Calculated properties

zinc blende GaAs (F-43m), point defect Ir_Ga, charge 0, spin 1, about Cs symmetry, nucleus: As with 4 Ga at 2.45 to 2.46 Å, 6.19 Å from the atom with the most spin, mean of 4 alike by HSE (remark: the ground state is unsure; the isotropic part lacks core polarization; in a test radical the isotropic part was over 25% off the all-electron value) -> ⁷⁵As isotropic hyperfine coupling constant a_iso 30.9 MHz, axial hyperfine interaction parameter b for ⁷⁵As (where A∥ = a + 2b) 3.41 MHz
amorphous In-Ga oxide (In:Ga = 1:5), O atom (bonded to 3 In and 1 Ga; 3.55 Å from the defect) at interstitial H (charge +1; as a hydroxyl; nearest metals Ga at 2.3 Å, Ga at 2.5 Å, Ga at 2.7 Å, In at 2.9 Å and In at 3.1 Å) by r²SCAN (remark: not checked against measurements; a learned potential made the glass; without the cell's charged background, about 0.2 eV higher per unit of positive charge; with the core hole its sign may differ) -> initial-state O 1s binding energy relative to the average for oxygen in the defect-free film 0.21 eV, O 1s binding energy shift in the initial-state approximation, relative to the same atom without the defect 0.00 eV
H interstitial in amorphous In-Si-O (In:Si = 14:1), 152-atom sample no. 3 by HSE06 (relaxed in HSE06) (remark: a learned potential made the glass; the activation energy is too high, to judge by measurements on In-Ga-Zn oxides) -> long-range migration barrier from the lowest-energy site, charge state +1 1.25 eV
bimolecular gas-phase exchange SiCl2(CH2CH3)2 + Zn(C2H5)2 → SiCl(CH2CH3)3 + Zn(C2H5)Cl by transition-state theory with Eckart tunneling on r²SCAN-D4//ωB97X-D3(BJ) (remark: not checked against measurements) -> log₁₀ of the second-order rate constant (cm³ molecule⁻¹ s⁻¹) in the infinite-pressure limit at 100 °C -31.5, log₁₀ of the second-order rate constant (cm³ molecule⁻¹ s⁻¹) in the infinite-pressure limit at 200 °C -28.3, log₁₀ of the second-order rate constant (cm³ molecule⁻¹ s⁻¹) in the infinite-pressure limit at 300 °C -26.1, log₁₀ of the second-order rate constant (cm³ molecule⁻¹ s⁻¹) in the infinite-pressure limit at 400 °C -24.6
tetragonal TiBaO3, point defect Pd_i by r²SCAN with HSE06 band edges + a polaron self-interaction correction (remark: the perfect host is probably unstable at 0 K; a lower state may be missing; less sure for a partly filled d or f shell; the host's gap is unsure) -> transition level ε(2+/+) measured from the VBM 2.75 eV, transition level ε(2+/+) measured down from the CBM 0.56 eV
bare rutile-phase SnO2(110) slab, ligand transfer O* + NbF5 → O-NbF4* + F*, which hands F to a top Sn atom (originally bonded to 5 O), 1.29 nm² cell by r²SCAN+rVV10 (remark: sensitive to the slab's thickness; the ligand ends on another atom) -> F-Sn separation in the product between the intended bonding partners 3.78 Å, d(Nb–O) of the new bond in the product 2.38 Å
Si-H bond of SiH2(SiH3)-H, a model cluster for silicon, oxidized by aqueous H2O2 in the presence of HCl, 3 further explicit waters, etchant at 1 mol/L, its parts already together, one-step oxidation by r²SCAN-D4/SMD//B3LYP-D4 (remark: this method missed its lab check) -> G_rel of the reactant complex (RC) at 25 °C, with the infinitely separated reactants set to zero 30.3 kJ mol⁻¹, free-energy barrier relative to infinitely separated reactants, Si-O forms, H-O forms, Si-H breaks, O-O breaks, H transfer, 25 °C 88.5 kJ mol⁻¹, Gibbs free energy of the product complex relative to the separated reactants at 25 °C -401.2 kJ mol⁻¹
a-Ga-Zn-O (cation ratio Ga:Zn = 2:1), O atom (bonded to 3 Ga; 3.38 Å from the defect) at an O vacancy with two H 3.4 and 5.8 Å away (charge +2; as one H on metal and a hydroxyl; the missing O was bonded to 2 Ga and 1 Zn; the metals nearest to the vacant site are Ga at 1.7 Å, Ga at 2.0 Å, Zn at 2.2 Å, Ga at 3.3 Å and Zn at 3.4 Å) by r²SCAN (remark: not checked against measurements; a learned potential made the glass; includes a lasting rearrangement of the glass; without the cell's charged background, about 0.2 eV higher per unit of positive charge; with the core hole its sign may differ) -> initial-state O 1s binding energy relative to the average for oxygen in the defect-free film 0.31 eV, O 1s binding energy shift in the initial-state approximation, relative to the same atom without the defect -0.06 eV
oxygen-vacancy–nitrogen complex near the interface of an amorphous La2O3 film on amorphous SiO2, 0.5 Å into the amorphous La2O3 from interface 1 by r²SCAN (remark: one site in one model; shallow levels aren't counted; includes a wider rearrangement of the stack) -> stable charge state q at EF = EV (amorphous La2O3) 2 e, q(EF = E_CBM), a-La2O3 -1 e
sapphire (Al2O3), point defect Al_i, net spin 1 μB at charge 0 and 0 μB at charge -1, in a metastable form at charge -1 by DD-r²SCAN -> mass-weighted atomic displacement between the relaxed 0 and -1 charge states 2.20 amu^½ Å, peak atomic displacement for the 0/-1 charge-state pair 0.25 Å
Mo(100) with one Mo atom 4.6 Å below the surface replaced by Ag by rev-vdW-DF2 (remark: this method missed its lab check on pure metals) -> formation energy of substitutional Ag on the Mo site (referenced to the elemental solids) 2.00 eV
InGaZnO4 (P2/m), Al on Zn's site next to a vacancy of Ga, with its cations ordered, net spin 1 μB at charge -1 and 0 μB at charge -2 by r²SCAN + one-dimensional multiphonon theory with HSE06 coupling (remark: one charge is never the lowest (negative U); the same atoms are lower as another defect; from an extrapolated curve; such values missed their lab check badly, and real capture can be far faster) -> hole trapping cross-section at 300 K, direct multiphonon mechanism, trap charge -2 before capture 4.1e-15 cm²